First-principles data

[rVV10] C7H6FN3O4S2 (P1), ε_biax = +2.4% in the (001) plane (remark: doubtful): orientationally averaged effective hole mass (harmonic average) = 8.542 m0
[r²SCAN] SbInF6 (R-3) (remark: doubtful): orientationally averaged effective hole mass (harmonic average) = 1.714 m0
[GFN1-xTB (tight binding)] Mo4S2Se5Te (P3m1) (remark: doubtful: it relaxed to a cell whose proportions differ from the given one's by over 8%): orientationally averaged effective hole mass (harmonic average) = 1.017 m0, GH = 25.07 GPa, Hill-averaged Young's modulus = 64.31 GPa, elastic stiffness constant C11 = 134.1 GPa, elastic stiffness constant C12 = 23.95 GPa
[rev-vdW-DF2] OF2 (Pnma), at p = 4 GPa (remark: doubtful): orientationally averaged effective hole mass (harmonic average) = 3.733 m0
[r²SCAN] ZnS (P6_3mc), under uniaxial strain of +2.4% in the [11-20] direction: orientationally averaged effective hole mass (harmonic average) = 0.556 m0, energy difference ΔE with respect to the unstrained lattice = 3.288 meV/atom, uniaxial stress (+ tensile, − compressive) = 2.293 GPa [lab value: unstrained ZnS (phase not stated): hole mass 0.57 m_e (weighted average)]
[r²SCAN] MgZn3W4S16 (C2) (remark: doubtful): orientationally averaged effective hole mass (harmonic average) = 0.527 m0
[GLLB-SC] Ge3Si3N8 (R3), uniaxial ε_[0001] = +3%, ε⊥ = 0 (remark: doubtful): orientationally averaged effective hole mass (harmonic average) = 1.526 m0
[SOGGA] I2Br (C2) (remark: doubtful): orientationally averaged effective hole mass (harmonic average) = 0.967 m0
[HSE06] Sr2Se3 (P-1) (remark: doubtful): orientationally averaged effective hole mass (harmonic average) = 0.787 m0
[LAK] La2GeBr2 (P-3m1): orientationally averaged effective hole mass (harmonic average) = 0.969 m0
[PBEsol] Mg6TiSe8 (Fm-3m): orientationally averaged effective hole mass (harmonic average) = 0.423 m0, median photon energy of the optical transitions = 4.402 eV, GH = 35.13 GPa, Hill-averaged Young's modulus = 87.30 GPa, elastic stiffness constant C11 = 108.8 GPa
[PBEsol+D3] CaAg2SnTe4 (I-42m) (remark: doubtful): orientationally averaged effective hole mass (harmonic average) = 0.254 m0
[r²SCAN] Pb3HgSe2Te2 (Amm2) (remark: doubtful): orientationally averaged effective hole mass (harmonic average) = 0.154 m0
[r²SCAN] CuAlSiTe4 (I-4) (remark: doubtful): orientationally averaged effective hole mass (harmonic average) = 0.366 m0
[TPSS] CsAlTe2 (Ama2) (remark: doubtful): orientationally averaged effective hole mass (harmonic average) = 1.398 m0
[rVV10] C14H14PtO16 (P-1) (remark: doubtful): orientationally averaged effective hole mass (harmonic average) = 5.048 m0